Computed values

When monoclinic Ag₂In₂Zr₂Te₅Se (Pm) is calculated with HSE12 (remark: doubtful: it includes the strain energy of another functional's geometry), the AgInZrTe₃–AgInZrSe₃ mixing energy (P21/m endmembers as reference) is 5.695 meV per atom.